DFT results

regular arsenic-arsenic bond near the interface of Al₂O₃ with the arsenic-terminated (001) face of In₀.₅Ga₀.₅As, 1.2 Å into the In0.5Ga0.5As from interface 1, the upper As-terminated (001) face of In0.5Ga0.5As against Al2O3, total charge 0, reaction: among the atoms of As-As + H2O, a step that breaks As-Al and O-H and forms As-H; hybrid DFT (HSE06) (remark: one path at one site in one model; not checked against measurements); energy of reaction (final minus initial state) -0.44 eV
host O atom near the interface of a-Al₂O₃ on a-InGa₃Zn₂O₈, 1.2 Å into the amorphous Al2O3 from interface 1, total charge +1, reaction: O-H → H on another O, sought towards the channel's middle; DFT (r2SCAN) (remark: one path at one site in one model; the reactants have a lower arrangement; the products have a lower arrangement; not checked against measurements); energy of reaction (final minus initial state) -0.59 eV
an As dangling bond (backed by two Ga and one Al) near the interface of Al2O3 on As-terminated GaAs(001), 1.0 Å into the GaAs from interface 2, the lower As-terminated (001) face of GaAs against Al2O3, total charge +1, reaction: among the atoms of As-H + H in a bond of the channel, a step that breaks As-Al and As-H and forms As-H and Ga-As; hybrid DFT (HSE06) (remark: one path at one site in one model; not checked against measurements); energy of reaction (final minus initial state) -1.03 eV
missing N atom near the interface of a Si₂N₂O film on Si(001), 0.4 Å into the amorphous Si2N2O from interface 1, total charge +1, reaction: among the atoms of the N vacancy + H2, a step that breaks Si-Si and H-H and forms Si-H, Si-H and Si-H; HISS (remark: one path at one site in one model; the H2 is bound to the site; not checked against measurements); energy of reaction (final minus initial state) -2.02 eV
near-interface Ga dangling bond backed by three N, Si₃N₄ on the polar faces of Al₀.₂₅Ga₀.₇₅N, 0.6 Å into the Al0.25Ga0.75N from interface 1, the metal face, (0001), of Al0.25Ga0.75N against Si3N4, total charge 0, reaction: Ga-H + HF → Ga-F + H2; r2SCAN+rVV10 (remark: one path at one site in one model; the bonds that change differ from those named; the start was held apart, and is no minimum; not checked against measurements); energy of reaction (final minus initial state) -2.51 eV
dangling bond of Si3≡Si• type near the Si(001)/SiO₂ interface (model 3), 0.8 Å into the Si from interface 2, total charge 0, reaction: Si• + H2 → Si-H + H; RPBE (remark: one path at one site in one model; the end was held apart, and is no minimum; the same calculation in HSE06 missed its lab check); energy of reaction (final minus initial state) 1.22 eV
a regular Ga-O bond near the interface of amorphous HfO2 on amorphous InGa3Zn2O8, 2.2 Å into the amorphous InGa3Zn2O8 from interface 1, total charge 0, reaction: Ga-O + HF → Ga-F + H-O; HISS (remark: one path at one site in one model; the bonds that change differ from those named; an end point may not be fully relaxed; the path dips below its start; the path dips below its end; the products have a lower arrangement; not checked against measurements); energy of reaction (final minus initial state) 0.16 eV
regular Si-O bond near the interface of monoclinic HfO2(001) on amorphous SiO2, 0.6 Å into the amorphous SiO2 from interface 1, total charge 0, reaction: Si-O + H2 → Si-H + H-O; RPBE (remark: one path at one site in one model; the bonds that change differ from those named; may include a change elsewhere in the stack; not checked against measurements); energy of reaction (final minus initial state) 1.50 eV
a Si dangling bond (backed by two C and one N) near the interface of nitrided SiO2 on 4H-SiC(11-20), 0.6 Å into the 4H-SiC from interface 1, total charge 0, reaction: Si-H + NH3 → Si-NH2 + H2; r2SCAN+rVV10 (remark: one path at one site in one model; not checked against measurements); energy of reaction (final minus initial state) -0.72 eV
a Ge dangling bond (backed by three Ge) near the interface of GeO2 on Ge(001), 1.5 Å into the Ge from interface 2, total charge 0, reaction: Ge-H → bare Ge + H in a nearby bond; DFT (r2SCAN) (remark: one path at one site in one model; may include a change elsewhere in the stack; the products have a lower arrangement; not checked against measurements); energy of reaction (final minus initial state) 1.15 eV
missing O atom near the interface of a Si₄O₅N₂ film on Si(001), 0.8 Å into the amorphous Si4O5N2 from interface 1, total charge 0, reaction: among the atoms of Si-Si + H2, a step that breaks H-H and forms Si-H and Si-H; r2SCAN+rVV10 (remark: one path at one site in one model; not checked against measurements); energy of reaction (final minus initial state) -1.99 eV
V_O near the a-SiO₂/a-InGaZnO₄ interface, model 2, 5.4 Å into the amorphous SiO2 from interface 1, total charge 0, reaction: Si-Si + a free H atom → Si• + H-Si, or a bridge of H; RPBE (remark: one path at one site in one model; the start was held apart, and is no minimum; not checked against measurements); energy of reaction (final minus initial state) -1.19 eV
a Si dangling bond (backed by two Si and one O) near the interface of HfO2/SiO2 on Si(001), 0.6 Å into the Si from interface 1, the upper (001) face of Si against SiO2, total charge 0, reaction: Si• + H2S → Si-SH + H; r2SCAN+rVV10 (remark: one path at one site in one model; the released atom ends up bonded, not free; not checked against measurements); energy of reaction (final minus initial state) -1.06 eV
a Ge dangling bond (backed by two Ge and one O) near the interface of Al2O3 on Ge(001), 0.3 Å into the Ge from interface 2, the lower (001) face of Ge against Al2O3, total charge +1, reaction: Ge-H → bare Ge + H in a nearby bond; DFT (r2SCAN) (remark: one path at one site in one model; a carrier stays in the bands, so the reacting atoms have another charge; not checked against measurements); energy of reaction (final minus initial state) 1.41 eV
a Ga dangling bond (backed by three N) near the interface of SiO2 on the polar faces of GaN, 0.7 Å into the GaN from interface 1, the Ga face, (0001), of GaN against SiO2, total charge 0, reaction: Ga-H + H2O → Ga-OH + H2; hybrid DFT (HSE06) (remark: one path at one site in one model; the molecule starts bonded to another atom; an end point may not be fully relaxed; the path dips below its end; not checked against measurements); energy of reaction (final minus initial state) 2.28 eV
an O vacancy near the interface of amorphous HfO2 on amorphous InGaZn4O7, 1.8 Å into the amorphous HfO2 from interface 2, total charge +1, reaction: H in the O vacancy → the vacancy + H on a nearby anion; hybrid DFT (HSE06) (remark: one path at one site in one model; the products have a lower arrangement; not checked against measurements); energy of reaction (final minus initial state) -0.44 eV
•C≡Si3 defect near the Al₂O₃/4H-SiC(0001) interface, 0.9 Å into the 4H-SiC from interface 2, the C face, (000-1), of 4H-SiC against Al2O3, total charge 0, reaction: C• + H2 → C-H + H; DFT (r2SCAN) (remark: one path at one site in one model; the released atom ends up bonded, not free; the start is hardly a minimum; the products have a lower arrangement; the same calculation in HSE06 missed its lab check); energy of reaction (final minus initial state) -0.27 eV
a regular B-N bond near the interface of h-BN on monolayer WSe2, 1.9 Å into the h-BN from interface 1, total charge 0, reaction: among the atoms of B-N + H2, a step that breaks H-H and forms B-H and N-H; r2SCAN+rVV10 (remark: one path at one site in one model; may include a change elsewhere in the stack; not checked against measurements); energy of reaction (final minus initial state) 1.34 eV
V_O defect in the interface region of a-HfO₂ on a-In₂O₃, 1.0 Å into the amorphous HfO2 from interface 1, total charge 0, reaction: the O vacancy + H2 → 2 H on its cations; HISS (remark: one path at one site in one model; an end point may not be fully relaxed; may include a change elsewhere in the stack; the path dips below its start; not checked against measurements); energy of reaction (final minus initial state) -1.29 eV
an O vacancy near the interface of Al2O3 on Al0.25Ga0.75N(0001), 1.1 Å into the amorphous Al2O3 from interface 1, the Ga face, (0001), of Al0.25Ga0.75N against Al2O3, total charge +1, reaction: H in the O vacancy → the vacancy + H on a nearby anion; HISS (remark: one path at one site in one model; the products have a lower arrangement; not checked against measurements); energy of reaction (final minus initial state) 2.44 eV
•N≡Ga3 center near the Si₃N₄ interface with polar GaN surfaces, 1.0 Å into the GaN from interface 2, the N face, (000-1), of GaN against Si3N4, total charge +1, reaction: N-H + H on an anion → bare N + H2; DFT (r2SCAN) (remark: one path at one site in one model; the bonds that change differ from those named; the end was held apart, and is no minimum; the path dips below its start; a lower spin state wasn't relaxed; not checked against measurements); energy of reaction (final minus initial state) 4.08 eV
a regular Al-O bond near the interface of amorphous Al2O3 on β-Ga2O3(-201), 1.7 Å into the amorphous Al2O3 from interface 1, total charge 0, reaction: among the atoms of Al-O + H2, a step that breaks Al-O and forms Al-H; RPBE (remark: one path at one site in one model; an end point may not be fully relaxed; the path dips below its start; not checked against measurements); energy of reaction (final minus initial state) -0.02 eV
Si dangling bond with two Si and one O back bonds near the Si(001)/HfO₂ interface, 0.4 Å into the Si from interface 1, the upper (001) face of Si against HfO2, total charge 0, reaction: Si• + HF → Si-F + H; RPBE (remark: one path at one site in one model; the released atom ends up bonded, not free; an end point may not be fully relaxed; the reactants have a lower arrangement; not checked against measurements); energy of reaction (final minus initial state) -1.04 eV
a Ga dangling bond (backed by three As) near the interface of HfO2 on GaAs(110), 1.0 Å into the GaAs from interface 2, the lower (110) face of GaAs against HfO2, total charge 0, reaction: Ga• + HF → Ga-F + H; HISS (remark: one path at one site in one model; the released atom ends up bonded, not free; not checked against measurements); energy of reaction (final minus initial state) -1.01 eV
a Si dangling bond (backed by two O and one Si) near the interface of SiO2 on Si0.75Ge0.25(110) strained to Si, 1.4 Å into the amorphous SiO2 from interface 1, total charge 0, reaction: Si-H → bare Si + H in a nearby bond; HISS (remark: one path at one site in one model; the bonds that change differ from those named; the same calculation in HSE06 missed its lab check); energy of reaction (final minus initial state) 2.65 eV
regular Al-O bond near the a-Al₂O₃/a-InGaZnO₄ interface, 0.3 Å into the amorphous InGaZnO4 from interface 1, total charge 0, reaction: among the atoms of Al-O + H2, a step that breaks In-O, Zn-O, Zn-O and H-H and forms Zn-O, Zn-H, Zn-O and O-H; RPBE (remark: one path at one site in one model; not checked against measurements); energy of reaction (final minus initial state) 0.82 eV
Si₂Ge≡Si• defect at a HfO₂/SiO₂ dielectric on Si₀.₇₅Ge₀.₂₅(001) pseudomorphic to Si, 0.4 Å into the Si0.75Ge0.25 from interface 1, the upper (001) face of Si0.75Ge0.25 against SiO2, total charge 0, reaction: among the atoms of Si• + HF, a step that breaks Ge-Si, Hf-F and O-H and forms Si-F and Si-H; hybrid DFT (HSE06) (remark: one path at one site in one model; not checked against measurements); energy of reaction (final minus initial state) 0.92 eV
missing O atom near the interface of an Al₂O₃ film on Si(001), 0.2 Å into the amorphous Al2O3 from interface 1, the upper (001) face of Si against Al2O3, total charge 0, reaction: among the atoms of the O vacancy + H2, a step that breaks Si-Si, Al-O, O-Al, O-Al and H-H and forms Si-H, Si-H, Si-H and Al-H; r2SCAN+rVV10 (remark: one path at one site in one model; not checked against measurements); energy of reaction (final minus initial state) 0.55 eV
regular Si-O bond near the a-La₂O₃/a-SiO₂ interface, 2.7 Å into the amorphous SiO2 from interface 1, total charge 0, reaction: Si-O + a free H atom → Si• + H-O; DFT (r2SCAN) (remark: one path at one site in one model; an end point may not be fully relaxed; may include a change elsewhere in the stack; the path dips below its start; not checked against measurements); energy of reaction (final minus initial state) -0.19 eV
•N≡Ga3 center near the SiO₂ interface with polar Al₀.₂₅Ga₀.₇₅N surfaces, 0.9 Å into the Al0.25Ga0.75N from interface 2, the N face, (000-1), of Al0.25Ga0.75N against SiO2, total charge 0, reaction: N• + H2 → N-H + H; DFT (r2SCAN) (remark: one path at one site in one model; not checked against measurements); energy of reaction (final minus initial state) -0.31 eV
an O vacancy near the interface of amorphous HfO2 on monolayer WSe2, 2.0 Å into the amorphous HfO2 from interface 1, total charge 0, reaction: the O vacancy + H2 → 2 H on its cations; RPBE (remark: one path at one site in one model; the start was held apart, and is no minimum; the H2 is bound to the site; not checked against measurements); energy of reaction (final minus initial state) -1.49 eV
O vacancy in the interfacial region of orthorhombic Hf₀.₅Zr₀.₅O₂(100) on amorphous Al₂O₃, 0.0 Å into the amorphous Al2O3 from interface 1, total charge 0, reaction: among the atoms of the O vacancy + H2, a step that breaks Al-H and Al-H and forms Zr-H and Hf-H; RPBE (remark: one path at one site in one model; the products have a lower arrangement; not checked against measurements); energy of reaction (final minus initial state) 0.21 eV